r²SCAN run on AcMg9Ag2 (space group I4_1/amd) finished: incompressibility = 46 GPa
r²SCAN+rVV10 run on Hg7Cd24TcTe32 (space group P-43m) finished: V/N = 34.6 Å^3/atom